First-principles data

Crystal	Symmetry	Case	Functional	Remark	Maximum zone-center phonon frequency (no LO-TO splitting) [1/cm]
RbZnP (rubidium zinc phosphide)	P-6m2	-	DFT (PBEsol)	without LO-TO splitting	321
β-MoGe<sub>2</sub>	-	-2.4% [100] uniaxial strain	PET-MAD-S 1.6 (machine-learned potential)	without LO-TO splitting	250